Calculated properties

Formula & Case & Theory & Remark & Electron affinity [eV] \\
\hline
GaSbSe$_{3}$ & two-dimensional (2D) nanosheet & rev-vdW-DF2 & doubtful & 4.8 \\
In6TeSSe4 & sheet, +3.2% uniaxial strain in its plane, at right angles to a shortest lattice vector, other dimensions held & r²SCAN & doubtful & 4.4 \\
AgPb4O4Cl & sheet, +1% biaxial strain in its plane & PBE & - & 2.8 \\
ordered BiAsSe$_{0.5}$TeS$_{1.5}$ & two-dimensional (2D) nanosheet, on the lattice of Bi2Sb2SeTe2S3 & PBE+D4 & - & 5.0 \\